Simulation summary

1. PtAg3 (space group C2/m): DFT (LDA) mean atomic volume 15.7 Å^3/atom
2. Nb5Sn (space group Cmmm): DFT (PBEsol) mean atomic volume 18.0 Å^3/atom
3. ordered Ta0.5Nb0.5As2 (space group Cm), +1.5% uniaxial strain along [001]: DFT (r2SCAN) mean atomic volume 18.3 Å^3/atom
4. Ti4IrAg (space group P4/mmm), at 8 GPa: r²SCAN+SOC mean atomic volume 15.5 Å^3/atom